{"compound": "Zr_Mo in free-standing monolayer 2H-MoS₂", "method": "HSE06 hybrid DFT", "remark": "a lower bound, as the guest's own compounds aren't counted; not checked against measurements", "formation energy when neutral (Mo-rich, with Zr from hcp Zr) [eV]": -0.15, "formation energy when neutral (S-rich, with Zr from hcp Zr) [eV]": -3.07}